Simulation summary

Task: estimate the DD-r²SCANH with spin-orbit coupling result for La2MgO2Se2 (P42/nmc).
Answer: excess of the smallest direct bandgap over the fundamental bandgap at the DD-r2SCANH level 0.00 eV

Q: What does DD-r²SCANH with spin-orbit coupling give for barium hexathiodiphosphate(IV) (P2₁/c, monoclinic)?
A: The excess of the smallest direct bandgap over the fundamental bandgap at the DD-r2SCANH level is 0.00 eV.

Q: What does DD-r²SCANH give for Y₅Sm₁₁O₂₄ (P1, triclinic) (remark: 4f levels left out)?
A: The excess of the smallest direct bandgap over the fundamental bandgap at the DD-r2SCANH level is 0.04 eV.

Task: estimate the DD-r²SCANH with spin-orbit coupling result for CaTe₃O₈ (C2/c, monoclinic).
Answer: excess of the smallest direct bandgap over the fundamental bandgap at the DD-r2SCANH level 0.07 eV

Task: estimate the DD-r²SCANH result for rock-salt MgS (Fm-3m).
Answer: excess of the smallest direct bandgap over the fundamental bandgap at the DD-r2SCANH level 1.19 eV

Q: What does DD-r²SCANH with spin-orbit coupling give for post-spinel Rh₂CdO₄?
A: The excess of the smallest direct bandgap over the fundamental bandgap at the DD-r2SCANH level is 0.11 eV.

Task: estimate the DD-r²SCANH with spin-orbit coupling result for scheelite SrWO4 (I41/a).
Answer: excess of the smallest direct bandgap over the fundamental bandgap at the DD-r2SCANH level 0.00 eV

Q: What does DD-r²SCANH give for alpha-monocalcium silicate (C2/c, monoclinic)?
A: The excess of the smallest direct bandgap over the fundamental bandgap at the DD-r2SCANH level is 0.00 eV.

Task: estimate the DD-r²SCANH with spin-orbit coupling result for MgSb4O8 (P-1).
Answer: excess of the smallest direct bandgap over the fundamental bandgap at the DD-r2SCANH level 0.30 eV

Q: What does DD-r²SCANH give for monticellite (CaMgSiO4) (Pnma)?
A: The excess of the smallest direct bandgap over the fundamental bandgap at the DD-r2SCANH level is 0.00 eV.

Task: estimate the DD-r²SCANH with spin-orbit coupling result for Ga2AlTe3 (C2/m).
Answer: excess of the smallest direct bandgap over the fundamental bandgap at the DD-r2SCANH level 0.03 eV

Task: estimate the DD-r²SCANH with spin-orbit coupling result for Ba2SrTeO6 (R-3).
Answer: excess of the smallest direct bandgap over the fundamental bandgap at the DD-r2SCANH level 0.12 eV

Q: What does DD-r²SCANH with spin-orbit coupling give for Cu₂SrGeS₄ (P3₂21, trigonal)?
A: The excess of the smallest direct bandgap over the fundamental bandgap at the DD-r2SCANH level is 0.10 eV.

Q: What does DD-r²SCANH with spin-orbit coupling give for Sn₅Sr₄GeO₁₆ (Cm, monoclinic)?
A: The excess of the smallest direct bandgap over the fundamental bandgap at the DD-r2SCANH level is 0.02 eV.

Q: What does DD-r²SCANH with spin-orbit coupling give for 3R-CuLaO₂?
A: The excess of the smallest direct bandgap over the fundamental bandgap at the DD-r2SCANH level is 0.03 eV.

Q: What does DD-r²SCANH with spin-orbit coupling give for CsSbCl₄ (P2/c, monoclinic)?
A: The excess of the smallest direct bandgap over the fundamental bandgap at the DD-r2SCANH level is 0.09 eV.